## bare (110) face of tungsten, reaction C5H14NSi* → CH2* + C4H12NSi* at a full inhibitor layer of (dimethylamino)trimethylsilane (bound by SiMe3(NMe2) → SiC5H14N* + ½ H2; 2.0 per nm²), 1.48 nm² of surface per supercell
r2SCAN+rVV10 results
partial charge of the reacting W atom at the transition state from Bader analysis: 0.28 e
partial charge of the reacting Si atom at the transition state from Bader analysis: 2.54 e
partial charge of the reacting C atom at the transition state from Bader analysis: -1.14 e
partial charge of the reacting N atom at the transition state from Bader analysis: -1.45 e